Computed values

hybrid DFT (HSE06) predicts that a F interstitial in cubic gallium phosphide (charge -1) has an on-site force constant of F (in any direction) of 4.4 eV/Å². hybrid DFT (HSE06) predicts that F on As's site in zinc-blende InAs [F-43m] (charge +2, F relaxed off the site) has an on-site force constant of F (softest direction) of 1.3 eV/Å², an on-site force constant of F (intermediate direction) of 2.4 eV/Å² and an on-site force constant of F (stiffest direction) of 5.6 eV/Å². DFT (PBEsol) gives F on P's site in zinc-blende InP [F-43m] (neutral, F relaxed off the site, like an interstitial beside a vacancy) (remark: rough, as an atom is too loosely held to be harmonic) an on-site force constant of F (softest direction) of 0.6 eV/Å², an on-site force constant of F (intermediate direction) of 1.8 eV/Å² and an on-site force constant of F (stiffest direction) of 7.6 eV/Å². DFT (r2SCAN) gives F on N's site in BN [F-43m] (neutral) (remark: rough, as a distortion around the defect is nearly unstable) an on-site force constant of F (softest direction) of 4.5 eV/Å², an on-site force constant of F (intermediate direction) of 4.5 eV/Å² and an on-site force constant of F (stiffest direction) of 6.9 eV/Å². DFT (r2SCAN) gives F replacing O in magnesium oxide [Fm-3m, No. 225] (charge +1) an on-site force constant of F (in any direction) of 6.1 eV/Å². DFT (r2SCAN) predicts that F on O's site in wurtzite BeO [P63mc] (charge +1) has an on-site force constant of F (softest direction) of 8.2 eV/Å², an on-site force constant of F (intermediate direction) of 8.5 eV/Å² and an on-site force constant of F (stiffest direction) of 8.5 eV/Å².